Calculated properties

With r²SCAN, we obtain for Ca2SiS4 (Pnma) a relative change in cell parameter a (%) for a relative volume change of 1% of 0.51, a percent change in lattice parameter b per 1% change in volume of 0.29 and a percent c-axis strain at 1% volumetric strain of 0.21.